Computed values

We ran r2SCAN on a (110)-oriented tetragonal Ti2Al3 surface [No. 83] (film 4.4 angstroms in thickness) and found that its electron work function is 3.73 eV.